Simulation summary

DFT-HSE06 run on Bi₂Sb₂Se₃Te₃ (#160) finished: calculated smallest direct gap = 0.517 eV
HSE06+D3 run on VS₂H (#160), +3% [1-100] uniaxial strain, lateral dimensions fixed finished: calculated smallest direct gap = 2.740 eV, hole mass (harmonic mean over directions) = 1.265 m_e, energy relative to the unstrained cell = 7.949 meV/atom, uniaxial stress, positive in tension = 6.348 GPa
HSE06+D3 run on C₁₆H₄Cl₄N₄ (#2), under 2 GPa finished: calculated smallest direct gap = 2.341 eV
DFT-r2SCAN run on wolframite-type GaTaO₄ (#13), (010) biaxial strain, ε_∥ = +2%, ε_⊥ = 0 finished: calculated smallest direct gap = 4.088 eV
DFT-HSE06 run on Pb3SeTe2 (P-3m1) finished: calculated smallest direct gap = 1.087 eV
revPBE0 run on AgHg2GaTe4 (I-42m) finished: calculated smallest direct gap = 1.175 eV
HSE06+D3 run on SnGeS₂Se₂ (#8), (100) biaxial strain, ε_∥ = +2%, ε_⊥ = 0 finished: calculated smallest direct gap = 1.409 eV, energy relative to the unstrained cell = 9.119 meV/atom, mean in-plane stress, positive in tension = 3.034 GPa
DFT-PBEsol run on BaLaNS (#29) finished: calculated smallest direct gap = 1.185 eV
PBE0 run on NaGaCl₃Br (#8) finished: calculated smallest direct gap = 6.090 eV
OFR2 run on Sr₂NF (#227) finished: calculated smallest direct gap = 1.468 eV
GW (G0W0@r2SCAN) run on SrCaSn₂O₆ (#123) finished: calculated smallest direct gap = 3.790 eV, median energy of the optical transitions = 10.99 eV
DFT-HSE06 run on V₂Mn₃CoSn₂ (#160) (remark: doubtful) finished: calculated smallest direct gap = 1.326 eV
HLE17 run on GaAl₃P₂Sb₂ (#8), biaxially strained by +1% in the (001) plane finished: calculated smallest direct gap = 0.808 eV
DFT-HSE06 run on β-Al₂TiO₅, biaxially strained by +1.2% in the (001) plane finished: calculated smallest direct gap = 4.901 eV
DFT-HSE06 run on B₅AlN₄As₂ (#146), keeping the B₅AlN₄P₂ lattice finished: calculated smallest direct gap = 3.003 eV, median energy of the optical transitions = 8.155 eV
DFT-r2SCAN run on wurtz-stannite MgCu₂SiS₄, biaxially strained by +1% in the (001) plane finished: calculated smallest direct gap = 2.180 eV; vs experiment: unstrained MgCu2SiS4 (orthorhombic, Pmn21): band gap = 3.2 eV